Cu1 Ga1 O6 Si2 (R3, #146), at 20 GPa | WC | calculated smallest valence-to-conduction band gap at the same k-point 1.187 eV